First-principles data

formula & case & method & remark & overall activation energy (no ZPE) [eV] \\
\hline
P out-diffusion at the Rh(111) surface & 1.8 P/nm², subsurface (2.15–4.3 Å) → surface, most stable sites & RPBE on rescaled rev-vdW-DF2 geometries & not checked against measurements; the saddle leads to a state with a displaced host atom & 0.71 \\
N out-diffusion at the Al-terminated γ-TiAl(110) surface & indices of the four-atom cell, the most weakly bound atom of an adsorbed layer of 4.4 N atoms/nm² (3 per cell), with the others left on the surface, from its most stable site up to 2.15 Å deep to that on the surface & r2SCAN+rVV10 on rescaled rev-vdW-DF2 geometries & not checked against measurements; the slab may have a lower magnetic state; the shallow and deep sites lie at nearly one depth & 1.90 \\